Simulation summary

crystal, method, electric dipole magnitude [D]
gaseous SiH3Cl, ωB97X-D3(BJ), 1.34